First-principles data

Cu3Si2GeP6 (C2) was studied in DFT (PBEsol), where its ΔE_f equals -0.14 eV atom⁻¹.